Calculated properties

Co3MoNb3 [P6mm, #183]
functional: r²SCAN
remark: doubtful
energy of mixing from Mo4Co3 and Nb4Co3 in the P6/mmm structure: -41.53 meV/atom

Co3Mo3Nb [P-6m2, #187]
functional: RPA@r2SCAN
energy of mixing from Mo4Co3 and Nb4Co3 in the P6/mmm structure: -28.16 meV/atom